the study of a defect in DD-RSH-CAM (with r2SCAN's lattice and size correction) gives interstitial H in chalcopyrite LiGaTe2 in I-42d a defect's donor level by DD-RSH-CAM, below the conduction-band bottom of 1.42 eV, a defect's acceptor level by DD-RSH-CAM, above the valence-band top of 1.48 eV, a defect's deepest level by DD-RSH-CAM, from the nearer band edge of 1.42 eV and a formation energy of interstitial H⁺ at the valence-band top, from H2 gas, by DD-RSH-CAM of 0.59 eV.
r2SCAN+rVV10 gives Sc2Ni3ZnSb3 in #44 a computed band gap of 0.00 eV.